DFT results

4H-silicon carbide, vanadium on the Si site next to Ga on the Si site, 4H polytype, charge -1, spin 1/2, on the hexagonal site of Si and the quasi-cubic site of Si, about Cs symmetry, nucleus: C with 3 Si at 1.86 to 1.88 Å and 1 V at 1.98 Å, 1.98 Å from the atom with the most spin; DFT-HSE06; isotropic ¹³C hyperfine coupling a: -18.6 MHz; axial ¹³C hyperfine coupling b (A∥ = a + 2b): -0.89 MHz; net spin on the atom (in its Voronoi cell): -0.013 electrons; net s spin on the atom (in its PAW sphere): -0.003 electrons; net p spin on the atom (in its PAW sphere): -0.017 electrons